| Compound | Case | Theory | Remark | Reaction energy for Si doping from alpha-cristobalite, expelling monoclinic-phase ZrO2 [eV per Si] | Δ(E_vac,near − E_vac,far) on doping (faces near to and far from the dopants) [eV] |
|---|---|---|---|---|---|
| unsupported 6-cation-layer ZrO2 (111) slab cleaved from the monoclinic P21/c phase | bare, 1 Si substituting Zr per 49 Å² of cell area, dopants in the subsurface cation layer | r2SCAN+rVV10 | not checked against measurements | 1.501 | -0.02 |